Calculated properties

a-InGaZnO4 at a low density of 5.53 g/cm³, In atom (bonded to 5 O; 3.92 Å from the defect) at an O vacancy holding one H (charge +1; as H on metal; the missing O was bonded to 3 In and 1 Zn; nearest metals In at 1.8 Å, In at 2.5 Å, In at 2.8 Å, In at 2.9 Å and Zn at 3.0 Å) | r2SCAN (remark: not checked against measurements; a learned potential made the glass; without the cell's charged background, about 0.2 eV higher per unit of positive charge; with the core hole its sign may differ) | initial-state In 1s binding-energy shift (relative to its element's mean in the defect-free film): 0.01 eV | initial-state In 1s binding-energy shift (relative to the same atom without the defect): -0.12 eV